Computed values

crystal	case	theory	result
aqueous [Mo(C2O4)(OH)2(H2O)2]	distorted octahedral, triplet, ligand bound by 2 carboxyl O; ligand, in any protonation state: oxalate	ωB97M-V/SMD//B3LYP-D4 with no outer waters	Mo charge in Knizia's intrinsic atomic orbital scheme 1.72 e; Knizia IAO charge on the oxalate ligand -1.32 e; mean IAO charge of the aqua ligands 0.18 e; average IAO charge per hydroxide ligand -0.38 e; most positive IAO partial charge among the hydrogen atoms 0.448 e; spin population ρs(Mo) 1.88
[MoO₂(C₇H₄O₃)(OH)(H₂O)]− in water	distorted octahedral, singlet, ligand bound by 1 carboxyl O and 1 phenolic O; ligand, in any protonation state: salicylate	ωB97M-V/SMD//B3LYP-D4 with no outer waters	Mo charge in Knizia's intrinsic atomic orbital scheme 1.87 e; intrinsic atomic orbital charge on the salicylate ligand -1.25 e; IAO charge on the water ligand 0.08 e; average IAO charge per oxo ligand -0.64 e; net IAO charge on coordinated hydroxide -0.43 e; most positive IAO partial charge among the hydrogen atoms 0.424 e